{"formula": "RbCaAlTe3", "sg": "Cmcm", "xc": "r²SCAN+rVV10", "average volume per atom [Å3/atom]": 35.5}